Simulation summary

When F7Mn6O5 (C2, No. 5) is calculated with r2SCAN+U, the magnetization is 1.43 T and the spin polarization of the density of states at the Fermi level is 100 %.
We ran r2SCAN+rVV10 on Br3P (Pnma, No. 62) and found that its nearest-neighbour bond length d(P–Br) is 2.24 Å.
When As2Co2O8Sr (R-3, No. 148) is calculated with r2SCAN+U, the E_form is -1.82 eV atom⁻¹.
We ran r²SCAN on In4RhSc5 (P4/mmm, No. 123) and found that its DOS at the Fermi level is 0.52 per eV per atom.
When O6PdSr4 (R-3c, No. 167) is calculated with HSE06, the theoretical Eg^dir is 3.32 eV and the theoretical E_gap with SO coupling is 3.32 eV.
We ran r²SCAN on CaCuP2O7 (P-1) and found that its hole effective mass mh* at 13° from [010] is 21 m_0 and its valence-band hole effective mass at an angle of 10° to the reciprocal axis a* is 47 m_0.
When Sc3RhPt2 (Cmmm) is calculated with r²SCAN, the interband part of Im ε(ω) at a photon energy of 3 eV is 4.8 and the interband part of Im ε(ω) at a photon energy of 5 eV is 15.
We ran r²SCAN on Pd7Sn3 (C2/m, No. 12) and found that its unscreened Drude plasma energy is 4.86 eV, its lowest principal unscreened plasma frequency is 4.12 eV, its LSPR quality factor −ε′/ε″ (λ = 633 nm) is 0.37, its total solar absorptance of an opaque surface is 38 %, its light transmittance τv of a 10 nm layer is 27 % and its hyperbolic bandwidth is 0.00 eV.
We ran r²SCAN on Hf2TaRh (P4/mmm) and found that its L* is 80, its a* is -1, its b* is 11 and its C* (CIELAB color) is 11.
We ran r2SCAN+U on CaF6K2V (Fm-3m, No. 225) and found that its energy above the hull (EAH) is 17 meV per atom and its ρ is 3.02 g/cm^3.
When Ag2HgI2S (Cmc2_1, No. 36) is calculated with r2SCAN+rVV10 shifted to the HSE06 gap, the long-wavelength refractive index is 2.32, the optical permittivity ε_opt is 5.40, the RI at 589 nm is 2.49, the static electronic birefringence is 0.133, the birefringence value (Δn) at λ = 589 nm is 0.160 and the energy at which direct absorption first reaches 1 per micrometre is 2.52 eV.
We ran r2SCAN+rVV10 on AgCaLaSe2Te (Cmcm, No. 63) and found that its mean Ag Bader volume is 21.4 Å³, its mean Ca Bader volume is 15.3 Å³, its mean La Bader volume is 22.1 Å³, its mean Te Bader volume is 40.4 Å³ and its mean Se Bader volume is 35.9 Å³.